Calculated properties

According to LAK on r2SCAN geometries, an O atom (bonded to 4 In at 2.13 to 2.35 Å) in melt-quenched amorphous InGaZnO4 (quench rate 270 K/ps) (no defects, quench #6) (remark: such values missed their lab check; a learned potential made the glass) has a ¹⁷O quadrupolar coupling constant C_Q of -2.05 MHz.